| Crystal | System | Method | Remark | Result |
|---|---|---|---|---|
| H migration (outward) at IrSi(011) (Si termination) | axes b < a < c, 1.3 H atoms/nm², from its most stable site 2.15 to 4.3 Å deep to that up to 2.15 Å deep, no tunneling | r2SCAN+rVV10 + harmonic transition-state theory on rescaled rev-vdW-DF2 geometries and vibrations | not checked against measurements; a whole plane shifted sideways, so it may depend on the slab's size | log10 k (k in s⁻¹) at 200 °C 8.8; log10 k (k in s⁻¹) at 300 °C 9.5; log10 k (k in s⁻¹) at 400 °C 10.0 |
| clean (001) surface of C54-TiSi$_{2}$ | reaction Ru(tmm)(CO)3 → Ru(tmm)(CO)2* + CO* (Ru(tmm)(CO)3 = tricarbonyl(trimethylenemethane)ruthenium) at a full inhibitor layer of 3-hexyne (bound by hexyne → C6H9* + H*; 2.6 per nm²), 1.57 nm² supercell | r2SCAN+rVV10 | an unconfirmed saddle; the slab has a lower form | Ru–C distance between the reacting atoms in the transition state 2.02 Å; C–Ti distance between the reacting atoms in the transition state 2.58 Å |
| gas-phase dissociative electron attachment e⁻ + 4-MeOC6H4NH2 → C7H8NO⁻ (SMILES COc1ccc([NH])cc1) + H | parent molecule: 4-methoxyaniline | PBE0-D3(BJ)//ωB97X-D3(BJ) | not checked against measurements | thermochemical onset at 0 K 2.36 eV |
| Si(111) terminated by one H atom per outermost Si atom | reaction Si-H* + MoO2Cl2 → Si-MoO2Cl* + HCl (ligand exchange on a hydrogen-ended surface), 1.15 nm² surface cell | HSE06-D3(BJ)//r2SCAN+rVV10 with a ωB97M-V cluster correction | not checked against measurements | surface reaction barrier from the adsorbed reactant, E$_{act}$ 1.60 eV; energy of the transition state above the separated reactants 1.16 eV; reverse barrier from the adsorbed products 0.99 eV; energetic span of the reaction path, desorption included (largest rise from any state to a later one) 1.60 eV |